Calculations on surface decomposition of SiCl₃N(CH₃)₂* to SiCl₂N(CH₃)₂* + Cl* on the Si termination of NbSi₂(101̄2) with RPBE//rev-vdW-DF2 (remark: the reactant is unbound in this method, so this means little) yield an ETS − EIS, with the adsorbed reactant as initial state of 0.91 eV.
Calculations on Ir adatom on Ir(111), ε_biax = +3% with r2SCAN+rVV10 yield a dTS(ad–Ir), shortest, lowest-barrier hop of 2.38 Å, a height above the topmost atom of the clean surface at the saddle point of the lowest-barrier hop of 1.76 Å, a Bader charge in the transition state (TS) of the easiest hop of -0.06 e and a size of the adatom's Hirshfeld spin moment at the activated state of the easiest hop of 1.36 μ_B.
Calculations on intact adsorbed SiMe3(NHSiMe3) on amorphous SiO₂ with a surface OH density of 4.1 nm⁻² (coverage 0.69 × 10¹⁴ cm⁻²) with r2SCAN on r2SCAN+rVV10 geometries (remark: one small patch, and a learned potential made the glass; the surface is metastable, as it has a lower form) yield an adsorbate-induced vacuum level shift relative to the adsorbate-free surface of -0.27 eV.
Calculations on the surface reaction Al(CH₃)₂Cl_ads → Al(CH₃)Cl_ads + CH₃_ads over Rh(111) with harmonic transition-state theory on r2SCAN+rVV10//rev-vdW-DF2 (remark: the same calculation in rev-vdW-DF2 missed its lab check on barriers; it probably has a faster way to split; the slab's lower magnetic state isn't used) yield a log10 of the forward rate coefficient in s⁻¹ at 200 °C of 12.2, a log10 of the forward rate coefficient in s⁻¹ at 300 °C of 12.2, a log10 of the forward rate coefficient in s⁻¹ at 400 °C of 12.2, a 300 °C reverse rate constant per site at unit coverages, log10(k/s⁻¹) of 9.2 and a log10 of the reactive sticking probability at 300 °C of 0.0.
Calculations on an additional Cl atom in a-Ta₃₆Si₁₄N₅₀ (in one cell, at the highest saddle of the easiest endless path, with nearby atoms Ta 2.25, N 2.30, Ta 2.31, Ta 2.45, N 2.53, Ta 2.79 Å away) with DFT (r2SCAN) (remark: a learned potential made the glass; no mode is imaginary here, as the unstable one also moves the host) yield a Cl vibrational frequency (frozen host, lowest of three modes) of 115 cm^-1, a Cl vibrational frequency (host atoms fixed, middle of three modes) of 406 cm^-1 and a highest of the three Cl vibrational frequencies with host atoms fixed of 482 cm^-1.
With r2SCAN+rVV10, we obtain for initially clean AlN(101̄0) with 6.5 adsorbed HCl molecules per nm² (in-plane supercell area: 0.93 nm2) a mean net atomic charge (Bader) before modification, surface N that gains 1 added H neighbours of -2.42 e, an avg. Bader partial charge, surface N carrying 1 added H, after modification of -2.10 e, an average backbond length to Al before the modification for surface N bound to 1 of the added H (intact backbonds only) of 1.804 Å and a final mean length of surviving N–Al back bonds at surface N coordinated by 1 added H of 1.879 Å.
With DFT-PBEsol, we obtain for silicon atoms randomly occupying rhodium lattice sites in rhodium silicide (RhSi) (Pnma) (24% of Rh sites, equivalent to 12.0 per 100 total lattice sites) (remark: a cell changed shape, which a film might not allow) a g(EF), electronic density of states per atom at the Fermi level of 0.28 states/(eV atom).
Calculations on the reaction Ru(cymene)(tmm)(g) + 19 O2(g) → Ru(s) + 14 CO2(g) + 10 H2O(g) (cymene: p-cymene, tmm: trimethylenemethane) with rev-vdW-DF2 (remark: this method missed its lab check, putting depositions too far uphill) yield an electronic contribution to the reaction energy of -78.77 eV, a free energy of reaction, ΔGr, at 200 °C and a partial pressure of 1 bar for each gas of -80.71 eV, a free energy of reaction, ΔGr, at 300 °C and a partial pressure of 1 bar for each gas of -81.21 eV and a free energy of reaction, ΔGr, at 400 °C and a partial pressure of 1 bar for each gas of -81.71 eV.
With RPBE//r2SCAN+rVV10, we obtain for the reaction 1/2 Cl2(g) → Cl(surface) on initially bare Mo(110), after adsorbing 14.3 Cl per nm² (0.84 nm² cell) (remark: r2SCAN+rVV10 missed its lab check; a rebuilt layer, which a real surface needn't reach) an integral reaction energy at this coverage, averaged from zero coverage of -1.61 eV and a coverage-averaged reaction energy, 10.7 nm⁻² → this coverage of -0.64 eV.
Calculations on the reaction cyclo[CH(SiI)CHCHCHCH]* → (Cp)* + SiI* on Si-terminated NiSi2(111) with harmonic transition-state theory on r2SCAN+rVV10//rev-vdW-DF2 (remark: the same calculation in rev-vdW-DF2 missed its lab check on barriers) yield a log10 of the forward rate coefficient in s⁻¹ at 200 °C of 8.2, a log10 of the forward rate coefficient in s⁻¹ at 300 °C of 9.3, a log10 of the forward rate coefficient in s⁻¹ at 400 °C of 10.0 and a 300 °C reverse rate constant per site at unit coverages, log10(k/s⁻¹) of 10.2.
Calculations on an O atom (bonded to 2 In and 1 Zn; 3.30 Å from the defect) at an O vacancy holding one H (charge -1; as H on metal; the missing O was bonded to 1 In, 1 Ga and 2 Zn; nearest metals Zn at 1.9 Å, Ga at 1.9 Å, Zn at 2.4 Å, In at 3.2 Å and Ga at 3.4 Å) in amorphous In-Ga-Zn-O (In:Ga:Zn = 3:1:2) with HSE06 on r2SCAN geometries (remark: such values missed their lab check; a learned potential made the glass; it may ionize in a larger cell; metals trap two of the electrons, and in HSE06 such forms are almost never as stable as charge +1) yield a ¹⁷O quadrupolar coupling constant C_Q of 5.01 MHz.
With DFT (r2SCAN), we obtain for Ag (Fm-3m) (in tension along [110], other stresses relaxed) a d(Ag–Ag) (most elongated Ag–Ag bond, tensile strain ε = 7.5%) of 3.121 Å, a d(Ag–Ag) (most elongated Ag–Ag bond, tensile strain ε = 8.8%) of 3.157 Å and a d(Ag–Ag) (most elongated Ag–Ag bond, tensile strain ε = 10%) of 3.194 Å.
Calculations on the reaction BH3(g) → BH2* + H* (dissociative adsorption) at the two atoms of one dimer (bare Si and bare Si) on clean 2×1-reconstructed Si(001) surface with one Ga atom at the nearest like surface site to which the reaction site is not bonded (2.36 nm² simulation cell) with HSE06-D3(BJ)//r2SCAN+rVV10 (remark: r2SCAN+rVV10 missed its lab check on barriers) yield an Ea (relative to the adsorbed state) of 0.08 eV, a transition state energy with respect to the isolated reactants of -2.07 eV and a reverse activation barrier Ea(rev) of 0.02 eV.
With scalar-relativistic ωB97M-V, we obtain for an isolated system of one neutral bromine atom and one neutral rhodium atom (lowest-lying state found, unrestricted orbitals) (remark: unlike r2SCAN's) a Nα − Nβ at R = 0.3 Å of 2.
Calculations on fluorite-type CoSi₂ (Fm3̄m) (at the r2SCAN equilibrium geometry) with DFT-PBEsol yield a specific Sharvin conductance, (001) plane of 0.803 ×10¹⁵ S/m², a specific Sharvin conductance, (110) plane of 0.805 ×10¹⁵ S/m² and a specific Sharvin conductance, (111) plane of 0.834 ×10¹⁵ S/m².
Calculations on the gas-phase dissociative ionization e⁻ + MoCl(PMe3) → MoCl + PMe3⁺ + 2 e⁻ with CCSD(T)//ωB97X-D3(BJ) (remark: not checked against measurements) yield a 0 K thermochemical threshold energy of 9.57 eV.
With transition-state theory on PBE0-D3(BJ), we obtain for the gas-phase reaction InCl2(NEt2) → InCl2(NHEt) + C2H4 (remark: not checked against measurements) a log10 of the high-pressure-limit rate constant in s⁻¹ at 200 °C of -14.7, a log10 of the high-pressure-limit rate constant in s⁻¹ at 300 °C of -9.8 and a log10 of the high-pressure-limit rate constant in s⁻¹ at 400 °C of -6.3.
Calculations on gaseous IrCp(C4H6) (name: (butadiene)(cyclopentadienyl)iridium) with ωB97M-V//ωB97X-D3(BJ) (remark: not checked against measurements) yield a vertical ionization energy of 7.29 eV and a first adiabatic ionization energy of 6.82 eV.
Calculations on C15 Al₂Sc (at the r2SCAN equilibrium geometry) with DFT-PBEsol yield a specific Sharvin conductance, (001) plane of 0.526 ×10¹⁵ S/m², a specific Sharvin conductance, (110) plane of 0.542 ×10¹⁵ S/m² and a specific Sharvin conductance, (111) plane of 0.543 ×10¹⁵ S/m².
Calculations on interstitial B in zinc-blende InAs (F-43m) with DD-RSH-CAM + a hydrogenic model with r2SCAN's band mass (remark: a lower state may be missing; spin-orbit coupling matters here, and is left out; this method missed its lab check) yield an ε(0/+) − Ev of 0.53 eV and an Ec − ε(0/+) of 0.00 eV.
With DFT (r2SCAN), we obtain for C on Al's site next to interstitial O in alpha-Al2O3 (R-3c) (charge -1, C1 symmetry, local vibrational mode: the 3rd highest of 3) a modal KE fraction (O neighbour, 1.40 Å from defect C) of 0.24, a modal KE fraction (O neighbour, 1.34 Å from defect C) of 0.23, a fractional contribution of the defect's carbon atom to the kinetic energy of the mode of 0.22, a fractional contribution of the defect's oxygen atom to the kinetic energy of the mode of 0.16 and a tilt of the defect C atom's oscillation direction away from the c-axis of 28 °.
Calculations on an O atom (bonded to C, and to Ru of the surface; one of 2 alike) of intact adsorbed Co(CO)3(NO) on clean (110) surface of RuAl (coverage 1.00 × 10¹⁴ cm⁻²) with PBEsol ΔSCF on r2SCAN+rVV10 geometries (remark: its lab check passed, but had no case like this; at best metastable, as a reacted form is lower) yield an EB(O 1s) (EF = 0, calibrated to one experimental line) of 531.03 eV.
Calculations on H adatom on freestanding monolayer 1T-PtS₂ with dielectric-dependent range-separated hybrid r2SCAN yield a most positive thermodynamically stable charge of 1 e and a lowest accessible stable charge state q of -1 e.
Calculations on an O vacancy with added H and F near the interface of amorphous SiO2 on amorphous InGaZnO4 (model 2) (0.5 Å into the amorphous InGaZnO4 from interface 1) with hybrid DFT (HSE06) (remark: one site in one model) yield a net magnetic moment (spin only) in charge state +2 of 0.00 μ_B.
With r2SCAN+rVV10, we obtain for SiCl₄ on Si(111) terminated by one F atom per surface Si atom (coverage 0.87 × 10¹⁴ cm⁻², molecular state) (remark: not checked against measurements; an idealized termination) an E_ads (negative for stable adsorption) of -0.28 eV.
Calculations on the gas-phase reaction ScCp2(OiPr) → ScCp2 + OiPr with PBE0-D3(BJ) yield a R(Sc-O_LG) in the reactant, LG = leaving group of 1.888 Å, a sum of Wiberg-Mayer bond orders to the leaving ligand of 0.91, a reciprocal of the compliance constant of the bond that breaks of 267 N/m, a sum of Bader atomic charges over the leaving ligand in the reactant of -0.68 e and a De (frozen fragment geometries) of 466 kJ mol⁻¹.
With PBE0-D3(BJ)//ωB97X-D3(BJ), we obtain for the gas-phase dissociation Zr(MeCp)(OMe) → Zr(MeCp) + OCH3 (remark: not checked against measurements; a ground state's spin is unsure) a dissociation energy at 0 K of 4.94 eV.
Calculations on gaseous SnF2(NH2)2⁺ (doublet, cation of: diamidodifluorotin) with ωB97X-D3(BJ) yield a Sn Hirshfeld charge of 0.98 e, a Hirshfeld (stockholder) charge of each F atom of -0.23 e, a lowest Hirshfeld charge on a single amido ligand of 0.04 e, a highest net Hirshfeld charge of any amide (NH2) ligand of 0.44 e, a Hirshfeld spin on Sn of 0.04 and a Hirshfeld spin population per F atom of 0.00.
Calculations on the initial uptake of WCl5 after the inhibitor (dimethylamino)trimethylsilane (100 Pa; a full layer wherever it stays) on TiN(100) (bare) versus OH-terminated a-SiO₂ at 4.1 per nm² (10 Pa precursor partial pressure) with transition-state theory on rev-vdW-DF2//r2SCAN+rVV10 (no better than guessing on published processes) (remark: this method missed its lab check on sticking probabilities; first steps on ideal surfaces, not a film's selectivity; one patch of a glass that a learned potential made; the slab has a lower form; this approach missed its lab check on selectivity) yield a log₁₀ of the uptake selectivity ratio, TiN(100) over SiO₂, at 250 °C of 19.2.
With ωB97M-V//ωB97X-D3(BJ), we obtain for the gas-phase dissociative ionization e⁻ + InMe3(NCMe) → InMe3 + MeCN⁺ + 2 e⁻ (NCMe: acetonitrile) (remark: not checked against measurements) a 0 K thermochemical threshold energy of 12.32 eV.
Calculations on a vacuum-separated ZrO₂ (001) slab containing 4 cation planes and constructed from the tetragonal structure (space group P42/nmc) (lattice allowed to relax in the film plane, areas evaluated as cut, nothing adsorbed, axes of the 3.6 × 3.6 × 5.2 Å cell) with r2SCAN+rVV10 (remark: not checked against measurements; the film left that phase as it relaxed, and what it became depends on the search) yield a mean d(M–O_2c) at the surface of 1.98 Å, a mean Bader charge qB of μ_2-O at the surface of -1.24 e, a mean d(M–O_4c) at the surface of 2.22 Å and a mean Bader charge qB of μ_4-O at the surface of -1.37 e.
With B3LYP-D4/C-PCM, we obtain for the aqueous cleavage of the Ga-O bond of Ga(OH)2(H2O)-OSn(OH)3 (a cluster model of an oxide of In, Ga, Zn or Sn, such as IGZO or ITO) by F⁻ (extra explicit waters: 3, etchant: 1 M, path: new group binds to the metal first) (remark: this method missed its lab check; the metal has fewer neighbors than in many solids, so may react far more easily than its film; the metal may hold too few waters; ωB97M-V's barriers on metals are below measured ones; forms with a further bridge, which can be much lower, were left out) a Gibbs free energy at 25 °C of the upper point relative to the lower point (points taken from the ωB97M-V barrier) of 18.0 kJ mol⁻¹.